Simulation summary

harmonic transition-state theory on optB88-vdW//rev-vdW-DF2 predicts that the reaction cyclo[CH(CH(CH3)2)CH2CH2CH(CH3)CH2CH2]* → cyclo[C(CH(CH3)2)CH2CH2CH(CH3)CH2CH2]* + H* on Ru(10-15) (remark: the same calculation in rev-vdW-DF2 missed its lab check on barriers) has a log10 of the forward rate constant in s⁻¹ (200 °C) of 5.1, a log10 of the forward rate constant in s⁻¹ (300 °C) of 6.4, a log10 of the forward rate constant in s⁻¹ (400 °C) of 7.4, a log10 of the backward rate constant in s⁻¹ (300 °C, per site at unit coverages) of 4.4 and a log10 of the reaction probability per collision from the gas (300 °C) of 0.0.